Computed values

compound & system & theory & remark & segregation energy from a substitutional site in bulk Mo (negative if bound) [eV] \\
\hline
Zr-doped Σ5 (310)[001] symmetric tilt grain boundary of bcc Mo & segregation site: most open Mo, boundary area per solute atom = 0.78 nm² & DFT-r2SCAN & this method missed its lab check & -0.47 \\